Simulation summary

formula	symmetry	system	functional	remark	result	experimental value
ScIr2Ga4	R-3m	Sn substituting for Ga (10-fold site), 1 in 16	AM05	doubtful: it includes the strain energy of another functional's geometry	substitution energy 0.51 eV	-
(001) Ba4PbAt4 surface	#12	10.6 Å thick layer	HSE06	-	theoretical minimum direct band gap 0.979 eV	-
Pt	#139	-	HSE06	-	theoretical band gap 0.00 eV	Pt (Fm-3m): band gap 0 eV (a metal, no gap)
(11-20) Rh2NiAl4 surface	#166	10.3 Å thick layer	HSEsol	doubtful: it includes the strain energy of another functional's geometry	E_surf 2.00 J/m²	-